{"formula": "C54 titanium disilicide", "sg": "Fddd, no. 70", "xc": "PW91", "average DOS within approximately ±0.2 eV of the Fermi level [states/eV per atom]": 0.374}
{"formula": "Cu2InSn", "sg": "P4/mmm, no. 123", "case": "same cell size and shape as Ag2InSn", "xc": "WC", "remark": "doubtful", "average DOS within approximately ±0.2 eV of the Fermi level [states/eV per atom]": 0.388}
{"formula": "Pt3CoGeSi3", "sg": "Pm, no. 6", "case": "at 5 GPa", "xc": "vdW-DF", "average DOS within approximately ±0.2 eV of the Fermi level [states/eV per atom]": 0.267}
{"formula": "Be5Hf", "sg": "P6/mmm, no. 191", "xc": "GGA-PBEsol", "average DOS within approximately ±0.2 eV of the Fermi level [states/eV per atom]": 0.228, "direction-averaged ωp [eV]": 3.692, "ab-plane unscreened plasma frequency [eV]": 3.693, "unscreened plasma frequency along c [eV]": 3.692, "(ρλ)_avg over directions [10⁻¹⁶ Ω m²]": 18.24, "basal-plane resistivity scaling figure of merit (ρ0λ) [10⁻¹⁶ Ω m²]": 17.23}
{"formula": "Na2CdPb", "sg": "F-43m, no. 216", "xc": "GGA-PBE", "average DOS within approximately ±0.2 eV of the Fermi level [states/eV per atom]": 0.220, "mean carrier speed at the Fermi energy [10⁵ m/s]": 6.876, "Voigt–Reuss–Hill shear modulus [GPa]": 9.72, "Hill Young's modulus EH [GPa]": 25.64, "c11 [GPa]": 28.76, "c12 [GPa]": 20.85}
{"formula": "Ni3Cd2Ga", "sg": "P4/mmm, no. 123", "xc": "r²SCAN", "average DOS within approximately ±0.2 eV of the Fermi level [states/eV per atom]": 0.501}
{"formula": "TiTaW2Mo4", "sg": "R-3m", "case": "-0.5% biaxial strain in the (0001) plane", "xc": "GGA-PBEsol", "average DOS within approximately ±0.2 eV of the Fermi level [states/eV per atom]": 0.605, "strain energy [meV atom⁻¹]": 0.964, "mean in-plane normal stress in the tension-positive convention [GPa]": -1.820}
{"formula": "ZrTi3Si2Ge2", "sg": "Pm, no. 6", "xc": "LAK", "average DOS within approximately ±0.2 eV of the Fermi level [states/eV per atom]": 0.382}
{"formula": "Ag2Al3", "sg": "P-3m1, no. 164", "case": "uniaxial strain ε = -3% along [0001]", "xc": "LDA", "average DOS within approximately ±0.2 eV of the Fermi level [states/eV per atom]": 0.330}
{"formula": "CuBe2As2", "sg": "P-3m1, no. 164", "xc": "LDA", "average DOS within approximately ±0.2 eV of the Fermi level [states/eV per atom]": 0.276, "Voigt–Reuss–Hill shear modulus [GPa]": 38.67, "Hill Young's modulus EH [GPa]": 103.0, "c11 [GPa]": 151.2, "c12 [GPa]": 70.13, "c13 [GPa]": 73.29}
{"formula": "Fe3In2", "sg": "R-3m, no. 166", "case": "(0001) in-plane biaxial strain of +0.5%", "xc": "vdW-DF-C09", "average DOS within approximately ±0.2 eV of the Fermi level [states/eV per atom]": 0.860, "spin polarization near EF [%]": -48.65, "highest spin moment of any atom [μB]": 2.018}
{"formula": "Hf2Ti2C3N", "sg": "R-3m", "case": "+2% biaxial strain in the (0001) plane", "xc": "r²SCAN", "average DOS within approximately ±0.2 eV of the Fermi level [states/eV per atom]": 0.140, "strain energy [meV atom⁻¹]": 15.86, "mean in-plane normal stress in the tension-positive convention [GPa]": 11.20}
{"formula": "Na5Sr2Bi3", "sg": "I4/mmm", "xc": "GGA-PBEsol", "average DOS within approximately ±0.2 eV of the Fermi level [states/eV per atom]": 0.026}
{"formula": "ordered W0.5Mo0.5N", "sg": "Imm2, no. 44", "case": "(010) in-plane biaxial strain of +1.6%", "xc": "GGA-PBEsol", "average DOS within approximately ±0.2 eV of the Fermi level [states/eV per atom]": 0.418, "strain energy [meV atom⁻¹]": 10.86, "mean in-plane normal stress in the tension-positive convention [GPa]": 10.84}
{"formula": "GeSi3C3Sn", "sg": "P3m1, no. 156", "case": "(10-10) in-plane biaxial strain of +0.75%", "xc": "GFN1-xTB (tight binding)", "average DOS within approximately ±0.2 eV of the Fermi level [states/eV per atom]": 0.131, "strain energy [meV atom⁻¹]": 1.448, "mean in-plane normal stress in the tension-positive convention [GPa]": 2.209}
{"formula": "RuCo", "sg": "R-3m, no. 166", "xc": "PW91", "remark": "not the ground state", "average DOS within approximately ±0.2 eV of the Fermi level [states/eV per atom]": 1.350, "mean carrier speed at the Fermi energy [10⁵ m/s]": 4.165, "spin polarization near EF [%]": -7.88, "highest spin moment of any atom [μB]": 0.942}